{"compound": "underdense amorphous InGaZnO4 of density 5.24 g/cm³", "system": "O atom (bonded to 3 Ga; to 3 Ga and 1 Zn without the defect; 3.61 Å from the defect) at an O vacancy (charge +2; the missing O was bonded to 2 In and 2 Zn; nearest metals In at 2.4 Å, Zn at 2.4 Å, Zn at 2.5 Å, In at 2.7 Å and Ga at 3.4 Å)", "method": "r²SCAN", "remark": "not checked against measurements; a learned potential made the glass; without the cell's charged background, about 0.2 eV higher per unit of positive charge; with the core hole its sign may differ", "O 1s binding energy shift in the initial-state approximation, relative to the O mean in the pristine film [eV]": 0.93, "initial-state ΔBE(O 1s) vs. the same atom without the defect [eV]": 0.06}